Formula, Symmetry, Case, Theory, Remark, Result
magnesium zinc oxide MgZn2O3, #156, at 5 GPa, GGA-PBEsol, -, "lowest q = 0 optical phonon frequency ν_opt (minus sign if imaginary) 78.17 cm⁻¹; Tr(κL)/3 at room temperature 34.76 W/(m·K); lattice thermal conductivity perpendicular to the c axis at room temperature 38.06 W/(m·K); lattice thermal conductivity in the c direction at room temperature 28.16 W/(m·K); mean phonon thermal conductivity κph at room temperature, excluding phonon-isotope scattering 37.73 W/(m·K)"
CaMgAgAuCd, C2221, -, PET-OMAD-S (machine-learned potential), -, lowest q = 0 optical phonon frequency ν_opt (minus sign if imaginary) 23.62 cm⁻¹
CaMgSbI, #166, -, r²SCAN+D3(BJ), -, lowest q = 0 optical phonon frequency ν_opt (minus sign if imaginary) 37.07 cm⁻¹
RbYTe2, R-3m, -, PET-OMat-S (machine-learned potential), -, lowest q = 0 optical phonon frequency ν_opt (minus sign if imaginary) 60.64 cm⁻¹
MgIrNi2C, P4/mmm, -, PET-OMat-S (machine-learned potential), -, lowest q = 0 optical phonon frequency ν_opt (minus sign if imaginary) 103.9 cm⁻¹
Cd2ZnSe2Te, I-4m2, -, GGA-PBEsol, -, lowest q = 0 optical phonon frequency ν_opt (minus sign if imaginary) 34.40 cm⁻¹
silver lead bromide Ag2PbBr4, #12, +1.5% biaxial strain in the (010) plane, r²SCAN, doubtful: it relaxed to a cell whose proportions differ from the given one's by over 8%, lowest q = 0 optical phonon frequency ν_opt (minus sign if imaginary) 13.52 cm⁻¹
CaLiAs, I4/mmm, -, GGA-PBEsol, -, lowest q = 0 optical phonon frequency ν_opt (minus sign if imaginary) 83.93 cm⁻¹
MnCo4Ga3, R-3m, -3.6% biaxial strain in the (0001) plane, r²SCAN, -, lowest q = 0 optical phonon frequency ν_opt (minus sign if imaginary) 155.1 cm⁻¹
GaAl3N3As, #156, -, HSE, -, lowest q = 0 optical phonon frequency ν_opt (minus sign if imaginary) 64.96 cm⁻¹
D022 TaPd3, -, -, GGA-PBEsol, -, lowest q = 0 optical phonon frequency ν_opt (minus sign if imaginary) 128.0 cm⁻¹
LaY4Ag, P4/mmm, -, GGA-PBEsol, -, lowest q = 0 optical phonon frequency ν_opt (minus sign if imaginary) 52.61 cm⁻¹; phonon contribution to the basal-plane electrical resistivity at room temperature 67.29 uOhm cm; c-axis resistivity due to electron-phonon scattering at room temperature 148.5 uOhm cm; total EPC strength λ 0.651; mean free path of electrons at room temperature 1.846 nm
Na4AuBr2Cl, P2/m, -, GGA-PBEsol, -, lowest q = 0 optical phonon frequency ν_opt (minus sign if imaginary) 39.65 cm⁻¹; mean high-frequency relative permittivity 3.561; n∞ (orientational average) 1.887
TaSn2S2Se4, #156, -, rVV10, -, lowest q = 0 optical phonon frequency ν_opt (minus sign if imaginary) 18.84 cm⁻¹
ordered Ta0.5Nb0.5SiC2, #156, -1.5% biaxial strain in the (10-10) plane, PET-OMat-S (machine-learned potential), -, lowest q = 0 optical phonon frequency ν_opt (minus sign if imaginary) 51.59 cm⁻¹
Sc6AlN7, R-3, -, PET-OMat-S (machine-learned potential), -, "lowest q = 0 optical phonon frequency ν_opt (minus sign if imaginary) 197.9 cm⁻¹; Tr(κL)/3 at room temperature 11.30 W/(m·K); lattice thermal conductivity perpendicular to the c axis at room temperature 11.20 W/(m·K); lattice thermal conductivity in the c direction at room temperature 11.49 W/(m·K); mean phonon thermal conductivity κph at room temperature, excluding phonon-isotope scattering 11.30 W/(m·K)"
Ti4NbCo3, P4/mmm, -, PET-OMat-S (machine-learned potential), -, lowest q = 0 optical phonon frequency ν_opt (minus sign if imaginary) 74.78 cm⁻¹
TiPtAg intermetallic, #107, -, MACE-MPA-0 (machine-learned potential), -, lowest q = 0 optical phonon frequency ν_opt (minus sign if imaginary) 117.6 cm⁻¹
MoO2, R3m, -, SevenNet-0+D3(BJ) (machine-learned potential), -, lowest q = 0 optical phonon frequency ν_opt (minus sign if imaginary) 386.5 cm⁻¹
scandium titanium vanadium phosphide ScTiV2P2, #107, -, GGA-PBEsol, -, lowest q = 0 optical phonon frequency ν_opt (minus sign if imaginary) 191.8 cm⁻¹
Pt3TeS5, #8, -3% uniaxial strain along [010], rVV10, -, lowest q = 0 optical phonon frequency ν_opt (minus sign if imaginary) 54.69 cm⁻¹
magnesium calcium selenide MgCaSe2, #160, -, GAM, -, lowest q = 0 optical phonon frequency ν_opt (minus sign if imaginary) 45.03 cm⁻¹
calcium iridium boride CaIrB, #187, -, N12, -, lowest q = 0 optical phonon frequency ν_opt (minus sign if imaginary) 138.2 cm⁻¹
ordered Cu2Sn0.5Si0.5S3, #8, -3.6% biaxial strain in the (001) plane, HSE, -, lowest q = 0 optical phonon frequency ν_opt (minus sign if imaginary) 65.03 cm⁻¹